Calculated properties

K3Ag3Sb2 in R-3m, no. 166 / MS2 / heat of formation -0.3 eV per atom
In4SeS3 in Cm / PET-OMAD-S+D3(BJ) (machine-learned potential) / softest optical mode frequency at q = 0 (negative if unstable) 42.08 cm⁻¹